Benchmark for La (Im-3m)

Band gap
- calculated, LAK: 0.00 eV
- calculated, DFT-PBE: 0.00 eV
- calculated, PBE+D3: 0.00 eV
- calculated, rSCAN: 0.00 eV
- calculated, hybrid DFT (HSE06): 0.00 eV
- calculated, DFT (LDA): 0.00 eV
- calculated, vdW-DF2: 0.00 eV
- calculated, PBEsol+SOC: 0.00 eV
- calculated, PBE+D3(BJ)+SOC: 0.00 eV
- calculated, PW91: 0.00 eV
- calculated, DFT (r2SCAN): 0.00 eV
- calculated, SCAN: 0.00 eV
- calculated, PBEsol+D3(BJ): 0.00 eV
- calculated, DFT-PBEsol: 0.00 eV
- measured: 0 eV (γ, metallic, no gap)

Lattice constant a
- calculated, DFT-PBE: 4.233 Å
- calculated, DFT-PBEsol: 4.113 Å
- calculated, DFT (r2SCAN): 4.249 Å
- measured: 4.26 Å (γ, bcc, above 865 C)

Density
- calculated, DFT-PBE: 6.08 g/cm³
- calculated, r2SCAN+rVV10: 6.16 g/cm³
- calculated, DFT (r2SCAN): 6.014 g/cm³
- calculated, DFT-PBEsol: 6.603 g/cm³
- measured: 5.97 g/cm³ (γ, higher allotrope, not at 20 C)